First-principles data

The nearest metal to an H on metal at an O vacancy holding one H (charge +1) in a-InGaZnO$_4$ model prepared by cooling at 270 K/ps was studied in LAK on r2SCAN geometries (remark: such values missed their lab check; a learned potential made the glass; some sites include a lasting rearrangement of the glass), where its mean absolute ⁶⁷Zn quadrupolar coupling constant C_Q over 8 sites where that atom is Zn equals 15.9 MHz, its ⁶⁷Zn NMR quadrupolar coupling magnitude abs(C_Q), lowest of 8 Zn sites equals 10.8 MHz, its maximum magnitude of the ⁶⁷Zn quadrupolar coupling constant C_Q over 8 sites where that atom is Zn equals 25.7 MHz, its 1σ spread in the magnitude of C_Q(⁶⁷Zn) across 8 Zn sites equals 5.1 MHz, its ⁷¹Ga QCC magnitude (C_Q), avg. of 14 sites where the metal is Ga equals 16.7 MHz and its lower end of the range of unsigned ⁷¹Ga quadrupole couplings C_Q at 14 such gallium sites equals 4.7 MHz.